| Crystal | Symmetry | System | Method | Remark | Result |
|---|---|---|---|---|---|
| V_Si on the Os/Si-terminated (110) surface of CsCl-type OsSi | - | bulk-truncated surface | RPBE + transition-state theory with r2SCAN vibrations | the same calculation in r2SCAN missed its lab check on pure metals' adatoms; this ideal face wouldn't be stable in equilibrium | log10 of the defect's own diffusion coefficient in cm²/s at 300 °C (across [001]) -15.0; log10 of the surface mass-transport diffusivity δD in cm³/s at 100 °C (across [001], stoichiometric crystal) -60.0; log10 of the surface mass-transport diffusivity δD in cm³/s at 300 °C (across [001], stoichiometric crystal) -42.1; log10 of the surface mass-transport diffusivity δD in cm³/s at 400 °C (across [001], stoichiometric crystal) -37.2 |
| Al adatom on Al-terminated L12 Al3Sc(210) | - | bulk-terminated, minimum-surface-energy termination | PBEsol + transition-state theory with r2SCAN vibrations | the same calculation in r2SCAN missed its lab check on pure metals' adatoms; the barrier is too low for transition-state theory; this ideal face wouldn't be stable in equilibrium | log10 of the defect's own diffusion coefficient in cm²/s at 300 °C (along [001]) -3.8 |
| PdSi | Pnma | Pd-Si divacancy | PBEsol + transition-state theory with r2SCAN vibrations | the same calculation in r2SCAN missed its lab check on diffusion in compounds; a lower path may exist | log10 of the defect's own diffusion coefficient in cm²/s at 300 °C (along c) -9.2 |
| surface monovacancy on (110)-oriented bcc Mo | - | bulk-truncated surface | r2SCAN + transition-state theory with r2SCAN vibrations | this method missed its lab check on pure metals' adatoms | log10 of the defect's own diffusion coefficient in cm²/s at 300 °C (along [001]) -13.5; log10 of the surface mass-transport diffusivity δD in cm³/s at 100 °C (along [001]) -47.7; log10 of the surface mass-transport diffusivity δD in cm³/s at 300 °C (along [001]) -34.0; log10 of the surface mass-transport diffusivity δD in cm³/s at 400 °C (along [001]) -30.2 |
| the Nb vacancy on Al-terminated D022 Al3Nb(110) | - | ideal cut, lowest-energy termination | r2SCAN + transition-state theory with r2SCAN vibrations | this method missed its lab check on pure metals' adatoms; a lower path may exist; may include the magnetism of the slab's underside; uses lower magnetic states in which it wasn't relaxed; an unusually large prefactor, for which the harmonic approximation is untested | log10 of the defect's own diffusion coefficient in cm²/s at 300 °C (along [-110]) -39.1; log10 of the surface mass-transport diffusivity δD in cm³/s at 100 °C (along [-110], stoichiometric crystal) -97.5; log10 of the surface mass-transport diffusivity δD in cm³/s at 300 °C (along [-110], stoichiometric crystal) -65.2; log10 of the surface mass-transport diffusivity δD in cm³/s at 400 °C (along [-110], stoichiometric crystal) -56.3 |
| Cu surface vacancy at the fcc Cu (210) surface | - | bulk-truncated surface | r2SCAN + transition-state theory with r2SCAN vibrations | this method missed its lab check on pure metals' adatoms; this ideal face wouldn't be stable in equilibrium | log10 of the defect's own diffusion coefficient in cm²/s at 300 °C (across [001]) -8.3 |
| Co vacancy on Si-terminated fluorite CoSi2(111) | - | bulk-terminated, minimum-surface-energy termination | r2SCAN + transition-state theory with r2SCAN vibrations | this method missed its lab check on pure metals' adatoms; the vibrations may not be converged with the k-points; the saddle point is unconfirmed; the vibrations' electronic state is unsure; this ideal face wouldn't be stable in equilibrium | log10 of the defect's own diffusion coefficient in cm²/s at 300 °C -13.8 |
| Pt2Al3 | P-3m1 | Pt on Al's site paired with one Al vacancy | r2SCAN + transition-state theory with r2SCAN vibrations | this method missed its lab check on diffusion in compounds; its lowest form is 2 × Al vacancy plus Pt interstitial; a lower path may exist | log10 of the defect's own diffusion coefficient in cm²/s at 300 °C (along c) -13.6 |
| Pd2Si | P-62m | Si vacancy | PBEsol + transition-state theory with r2SCAN vibrations | the same calculation in r2SCAN missed its lab check on diffusion in compounds; the barrier is too low for transition-state theory; the vibrations may not be converged with the k-points; the crystal distorts easily, so it may depend on the cell; may be far off, as the crystal is nearly unstable | log10 of the defect's own diffusion coefficient in cm²/s at 300 °C (along c) -3.4 |
| Al3Zr | I4/mmm, #139 | Zr–vacancy pair on the Al sublattice, D0_23 structure | r2SCAN + transition-state theory with r2SCAN vibrations | this method missed its lab check on diffusion in compounds; may not be converged with the cell's size | log10 of the defect's own diffusion coefficient in cm²/s at 300 °C (along c) -22.5 |
| LaSi2 | I41/amd | interstitial Si | RPBE + transition-state theory with r2SCAN vibrations | the same calculation in r2SCAN missed its lab check on diffusion in compounds; a lower path may exist | log10 of the defect's own diffusion coefficient in cm²/s at 300 °C (in the basal plane) -7.6 |
| V_Si on the Hf/Si-terminated (001) surface of FeB-type HfSi | - | bulk-terminated, minimum-surface-energy termination | r2SCAN + transition-state theory with r2SCAN vibrations | this method missed its lab check on pure metals' adatoms; uses lower magnetic states in which it wasn't relaxed; this ideal face wouldn't be stable in equilibrium | log10 of the defect's own diffusion coefficient in cm²/s at 300 °C (across [010]) -26.1; log10 of the surface mass-transport diffusivity δD in cm³/s at 100 °C (across [010], stoichiometric crystal) -69.5; log10 of the surface mass-transport diffusivity δD in cm³/s at 300 °C (across [010], stoichiometric crystal) -48.0; log10 of the surface mass-transport diffusivity δD in cm³/s at 400 °C (across [010], stoichiometric crystal) -42.0 |
| NiSi2 | Fm-3m, #225 | Si self-interstitial (Si_i) | r2SCAN + transition-state theory with r2SCAN vibrations | this method missed its lab check on diffusion in compounds; its lowest form is Si on Ni's site plus Ni interstitial | log10 of the defect's own diffusion coefficient in cm²/s at 300 °C -11.8 |
| V_Al on the Al-terminated (210) surface of CsCl-type RhAl | - | bulk-terminated, minimum-surface-energy termination | RPBE + transition-state theory with r2SCAN vibrations | the same calculation in r2SCAN missed its lab check on pure metals' adatoms | log10 of the defect's own diffusion coefficient in cm²/s at 300 °C (along [001]) -12.0; log10 of the surface mass-transport diffusivity δD in cm³/s at 100 °C (along [001], stoichiometric crystal) -28.7; log10 of the surface mass-transport diffusivity δD in cm³/s at 300 °C (along [001], stoichiometric crystal) -21.9; log10 of the surface mass-transport diffusivity δD in cm³/s at 400 °C (along [001], stoichiometric crystal) -20.0 |
| VSi2 | P6222, #180 | vanadium vacancy defect (Va_V) | r2SCAN + transition-state theory with r2SCAN vibrations | this method missed its lab check on diffusion in compounds; a lower path may exist; uses lower magnetic states in which it wasn't relaxed | log10 of the defect's own diffusion coefficient in cm²/s at 300 °C (in the basal plane) -42.2 |
| the Al adatom on Al-terminated D513 Cu2Al3(0001) | - | top atoms shifted to the lowest form found in the cut's own cell | r2SCAN + transition-state theory with r2SCAN vibrations | this method missed its lab check on pure metals' adatoms; this form of the face wouldn't be stable in equilibrium | log10 of the defect's own diffusion coefficient in cm²/s at 300 °C -8.6 |
| NiSi | Pnma, #62 | Ni self-interstitial (Ni_i) | r2SCAN + transition-state theory with r2SCAN vibrations | this method missed its lab check on diffusion in compounds | log10 of the defect's own diffusion coefficient in cm²/s at 300 °C (along a) -19.9 |
| CaSi2 | R-3m | interstitial Ca | PBEsol + transition-state theory with r2SCAN vibrations | the same calculation in r2SCAN missed its lab check on diffusion in compounds | log10 of the defect's own diffusion coefficient in cm²/s at 300 °C (in the basal plane) -5.7 |
| Ru2Si | Pnma, #62 | Ru vacancy defect (Vac_Ru) | r2SCAN + transition-state theory with r2SCAN vibrations | this method missed its lab check on diffusion in compounds | log10 of the defect's own diffusion coefficient in cm²/s at 300 °C (along a) -17.0 |
| Al3Lu | Pm-3m | interstitial Al | PBEsol + transition-state theory with r2SCAN vibrations | the same calculation in r2SCAN missed its lab check on diffusion in compounds; the barrier is too low for transition-state theory | log10 of the defect's own diffusion coefficient in cm²/s at 300 °C -3.6 |
| the Ca vacancy on Ca-terminated C15 Al2Ca(311) | - | ideal cut, lowest-energy termination | PBEsol + transition-state theory with r2SCAN vibrations | the same calculation in r2SCAN missed its lab check on pure metals' adatoms; its lowest form is Al vacancy plus Al on Ca's site; a lower path may exist; this ideal face wouldn't be stable in equilibrium | log10 of the defect's own diffusion coefficient in cm²/s at 300 °C (along [0-11]) -13.3; log10 of the surface mass-transport diffusivity δD in cm³/s at 100 °C (along [0-11], stoichiometric crystal) -40.2; log10 of the surface mass-transport diffusivity δD in cm³/s at 300 °C (along [0-11], stoichiometric crystal) -29.9; log10 of the surface mass-transport diffusivity δD in cm³/s at 400 °C (along [0-11], stoichiometric crystal) -27.1 |
| RhSi | Pnma, #62 | Rh self-interstitial (Rh_i) | RPBE + transition-state theory with r2SCAN vibrations | the same calculation in r2SCAN missed its lab check on diffusion in compounds; a lower path may exist | log10 of the defect's own diffusion coefficient in cm²/s at 300 °C (along a) -16.4 |
| Al adatom on Al-terminated Cmmm Al2Ti(001) | - | ideal surface, lowest-energy termination, a < b setting | RPBE + transition-state theory with r2SCAN vibrations | the same calculation in r2SCAN missed its lab check on pure metals' adatoms; this ideal face wouldn't be stable in equilibrium | log10 of the defect's own diffusion coefficient in cm²/s at 300 °C (along [100]) -6.8 |
| Rh2Si | Pnma, #62 | V_Rh-V_Si divacancy | RPBE + transition-state theory with r2SCAN vibrations | the same calculation in r2SCAN missed its lab check on diffusion in compounds; a lower path may exist | log10 of the defect's own diffusion coefficient in cm²/s at 300 °C (along b) -10.8 |